Simulation summary

gas-phase dissociation TeCl(NHtBu) → TeCl + NHtBu by CCSD(T)//ωB97X-D3(BJ) (remark: not checked against measurements) -> ΔE_diss(0 K) 2.29 eV
F-43m GaSb with [Be_Ga] = 1.1×10²¹ cm⁻³ (6.25% of Ga sites), periodically arranged neutral impurities, cell dimensions from r2SCAN+rVV10 for the undoped crystal, no spin-orbit interaction by HSE06 on r2SCAN geometries (remark: this method missed its lab check) -> calculated Δ(E_C − E_V) on doping for the host-like band edges 0.047 eV
baddeleyite-type hafnium oxide, complex formed by carbon incorporated on the oxygen sublattice and niobium incorporated on the hafnium sublattice (C_O–Nb_Hf), charge 0, spin 1/2, on the O site with 4 Hf at a mean 2.20 Å, about C1 symmetry, nucleus: O with 3 Hf at 2.04 to 2.15 Å, 2.9 Å from the atom with the most spin by r2SCAN on HSE06 geometries (remark: this charge is never the stable one) -> oxygen-17 quadrupole coupling constant (QCC) -0.55 MHz, Voronoi atomic spin population ρ 0.028 electrons
amorphous Ga2O3, O atom (bonded to 3 Ga at 1.82 to 2.00 Å), defect-free, quenched sample 5 by LAK on r2SCAN geometries (remark: such values missed their lab check; a learned potential made the glass) -> nuclear quadrupole coupling constant C_Q of ¹⁷O 5.66 MHz